Calculated properties

At the HSE06 on r2SCAN+rVV10 geometries level, O-deficient, Ca-doped monoclinic HfO2 (P21/c), 3.12% of cation sites holding Ca and 1.56% of O sites empty for charge neutrality (zero stress, one Hf31CaO63 special quasirandom structure (SQS)) (remark: not checked against measurements) shows a HOMO energy relative to the polar Pca2_1 phase, anion-aligned of 0.04 eV and a conduction-band offset relative to the polar Pca21 phase (anion-aligned) of 0.23 eV.

At the HSE06 on r2SCAN+rVV10 geometries level, Ca,Mo:HfO2, orthorhombic Pbcn, 6.25% Ca + 6.25% Mo on cation sites (zero stress, one Hf28Ca2Mo2O64 special quasirandom structure (SQS)) (remark: not checked against measurements) shows a HOMO energy relative to the polar Pca2_1 phase, anion-aligned of -0.27 eV and a conduction-band offset relative to the polar Pca21 phase (anion-aligned) of 0.15 eV.

According to HSE06 on r2SCAN+rVV10 geometries, Sb:ZrO2 in the antipolar Pbca phase, 6.25 cation% Sb, with compensating V_O on 1.56% of O sites (zero stress, one Zr30Sb2O63 special quasirandom structure (SQS)) (remark: not checked against measurements) has a HOMO energy relative to the polar Pca2_1 phase, anion-aligned of 0.05 eV and a conduction-band offset relative to the polar Pca21 phase (anion-aligned) of -0.13 eV.

At the HSE06 on r2SCAN+rVV10 geometries level, monoclinic (P21/c) HfO2 with Gd on 12.5% of the cation sites and compensating vacancies on 3.12% of the O sites (stress-free, one quasi-random Hf28Gd4O62 cell) (remark: not checked against measurements; 4f levels left out) shows a HOMO energy relative to the polar Pca2_1 phase, anion-aligned of -0.01 eV and a conduction-band offset relative to the polar Pca21 phase (anion-aligned) of -0.07 eV.

At the HSE06 on r2SCAN+rVV10 geometries level, the tetragonal (P42/nmc) phase of HfO2 doped with Pb on 6.25% of cation sites, with 3.12% of the O sites vacant for charge compensation (zero stress, one Hf30Pb2O62 special quasirandom structure (SQS)) (remark: not checked against measurements; the tetragonal cell is distorted, and is tetragonal only on average) shows a HOMO energy relative to the polar Pca2_1 phase, anion-aligned of 0.32 eV and a conduction-band offset relative to the polar Pca21 phase (anion-aligned) of 1 eV.

According to HSE06 on r2SCAN+rVV10 geometries, In,Nb co-doped antipolar orthorhombic Pbca Hf0.5Zr0.5O2 with 12.5% In and 12.5% Nb on the cation sites (zero stress, one Hf12Zr12In4Nb4O64 special quasirandom structure (SQS)) (remark: not checked against measurements) has a HOMO energy relative to the polar Pca2_1 phase, anion-aligned of -0.04 eV and a conduction-band offset relative to the polar Pca21 phase (anion-aligned) of -0.09 eV.

At the HSE06 on r2SCAN+rVV10 geometries level, Sc:HfO2 in the antipolar Pbca phase, 18.8 cation% Sc, with compensating V_O on 4.69% of O sites (zero stress, one Hf26Sc6O61 special quasirandom structure (SQS)) (remark: not checked against measurements; the polar phase is strongly distorted; a more distorted form of the stress-free polar phase is lower) shows a HOMO energy relative to the polar Pca2_1 phase, anion-aligned of -0.18 eV and a conduction-band offset relative to the polar Pca21 phase (anion-aligned) of -0.22 eV.

According to HSE06 on r2SCAN+rVV10 geometries, tellurium-doped tetragonal-phase HfO2 (P42/nmc), doping level 3.12% of cation sites (zero stress, one Hf31TeO64 special quasirandom structure (SQS)) (remark: not checked against measurements) has a HOMO energy relative to the polar Pca2_1 phase, anion-aligned of -0.14 eV and a conduction-band offset relative to the polar Pca21 phase (anion-aligned) of 0.21 eV.

At the HSE06 on r2SCAN+rVV10 geometries level, oxygen-deficient antipolar Pbca Hf0.5Zr0.5O2 with cation fractions of 6.25% Gd and 6.25% Ga compensated by vacancies at 3.12% of the oxygen positions (zero stress, one Hf14Zr14Gd2Ga2O62 special quasirandom structure (SQS)) (remark: not checked against measurements; 4f levels left out) shows a HOMO energy relative to the polar Pca2_1 phase, anion-aligned of -0.09 eV and a conduction-band offset relative to the polar Pca21 phase (anion-aligned) of -0.14 eV.

At the HSE06 on r2SCAN+rVV10 geometries level, Al/Ta co-substituted HfO2 (monoclinic, P21/c) with cation fractions of 12.5% and 12.5%, respectively (zero stress, one Hf24Al4Ta4O64 special quasirandom structure (SQS)) (remark: not checked against measurements) shows a HOMO energy relative to the polar Pca2_1 phase, anion-aligned of 0.03 eV and a conduction-band offset relative to the polar Pca21 phase (anion-aligned) of -0.27 eV.

At the HSE06 on r2SCAN+rVV10 geometries level, Gd,Nb:HfO2, orthorhombic Pbcn, 3.12% Gd + 3.12% Nb on cation sites (zero stress, one Hf30GdNbO64 special quasirandom structure (SQS)) (remark: not checked against measurements; 4f levels left out) shows a HOMO energy relative to the polar Pca2_1 phase, anion-aligned of -0.37 eV and a conduction-band offset relative to the polar Pca21 phase (anion-aligned) of 0.21 eV.

At the HSE06 on r2SCAN+rVV10 geometries level, O-deficient Si-doped monoclinic Hf0.5Zr0.5O2 (P21/c), 3.12% of cations replaced by Si and 1.56% of O sites vacant without charge compensation (zero stress, one Zr16Hf15SiO63 special quasirandom structure (SQS)) (remark: not checked against measurements) shows a HOMO energy relative to the polar Pca2_1 phase, anion-aligned of 1.16 eV and a conduction-band offset relative to the polar Pca21 phase (anion-aligned) of -0.09 eV.